Calculated properties

formula & space group & case & theory & remark & result \\
\hline
hydrogen interstitial near the heterointerface of an amorphous HfO$_2$ film on amorphous In$_2$O$_3$ & - & amorphous In$_2$O$_3$ layer, 6.8 Å away from interface 2, bonded to 1 oxygen when the charge is +1 and to 2 indium when it is -1 & r2SCAN meta-GGA & one site in one model; a metastable level in HSE06; not converged with the cell's size; its depth differs with its charge; the same calculation in HSE06 missed its lab check & Fermi level above the amorphous In$_2$O$_3$ VBM at which charge states 0 and -1 have equal formation energy 1.04 eV \\
hexagonal VSi$_2$ & P6$_2$22, #180 & freestanding 0.84-nm-thick (0001)-oriented thin film, d = 4 ML, current parallel to [11$\bar{2}$0], T = 300 K & r2SCAN meta-GGA & not checked against measurements; magnetic here, unlike the bulk, perhaps spuriously & ballistic conductance normalised to width 3.18 G₀/nm; Sharvin conductance per unit cross section G$_{Sh}$/A 0.293 ×10¹⁵ S/m²; ballistic G/A as a fraction of the bulk value 0.717; electrical conductivity normalized to the bulk value for the same constant relaxation time 1.03; G↑/(G↑ + G↓) in the ballistic limit (↑ = majority spin) 38 % \\
the reaction Al(CH3CH(CH2)CH3)3* → Al(CH3CH(CH2)CH3)2* + CH3CH(CH2)CH3* on Al/Ni-terminated NiAl(110) precovered with 1.8 (Cp) per nm² & - & 1.64 nm² cell & r²SCAN+rVV10//rev-vdW-DF2 & the same calculation in rev-vdW-DF2 missed its lab check on clean surfaces' barriers; the saddle has no imaginary mode on a rigid slab; getting through the layer probably has a higher barrier & apparent activation barrier, referenced to the gas-phase reactant -0.60 eV \\
reaction ScCp2Cl* + H* → ScCpCl* + CpH* on Sc/Si-terminated ScSi(010) (axes c < a < b) & - & - & harmonic transition-state theory on r²SCAN+rVV10//rev-vdW-DF2 & the same calculation in rev-vdW-DF2 missed its lab check on barriers; the program warned about an electronic state; the saddle is only one stage's, and another may be higher; DFT didn't follow the whole path & log10 of the backward rate constant in site⁻¹ s⁻¹ at 300 °C and unit coverages 9.0 \\